First-principles data

According to DFT (LDA), cubic Na3SH (space group Pm-3m) has a formation energy of -0.84 eV per atom. According to PET-OMat-S (machine-learned potential), rhombohedral SnSi8C (space group R3m) has a formation energy of 0.28 eV per atom. At the DFT (r2SCAN) level, LuRu2B2 (space group I4/mmm) shows a formation energy of -0.53 eV per atom. At the DFT (r2SCAN) level, Ba2SrWO6 (space group Fm-3m) shows a formation energy of -2.97 eV per atom. At the PET-OMAD-S (machine-learned potential) level, IrCuMg4 (space group P4/mmm) shows a formation energy of 0.01 eV per atom. According to PET-MAD-S 1.6 (machine-learned potential), In3PSb2 (space group P3m1) has a formation energy of -0.23 eV per atom. At the DFT (r2SCAN) level, monoclinic CGeSi (space group C2/m) shows a formation energy of 0.38 eV per atom. At the DFT-PBEsol level, tetragonal KAg2PSe4 (space group I-42m) shows a formation energy of -0.35 eV per atom. At the LAK level, triclinic BaAgO4 (space group P-1) (remark: doubtful: it includes the strain energy of another functional's geometry) shows a formation energy of -1.11 eV per atom. At the DFT (LDA) level, monoclinic LaScGeO5 (space group C2/c) shows a formation energy of -3.19 eV per atom. At the DFT (r2SCAN) level, cubic HfRuCoAl (space group F-43m) shows a formation energy of -0.69 eV per atom. At the AM05 level, monoclinic LiAuP2 (space group Cm) shows a formation energy of -0.31 eV per atom. According to PET-MAD-S 1.6 (machine-learned potential), tetragonal Au4In2SnBi3Sb2 (space group I-42m) has a formation energy of -0.02 eV per atom. At the r²SCAN+SOC level, monoclinic Ca2AuCu3 (space group Cm) shows a formation energy of -0.30 eV per atom. According to DFT-PBEsol, rhombohedral InTi2C (space group R3m) has a formation energy of -0.74 eV per atom. According to DFT (LDA), hexagonal KHBr2 (space group P63/mmc) (remark: doubtful: it includes the strain energy of another functional's geometry) has a formation energy of -1.24 eV per atom.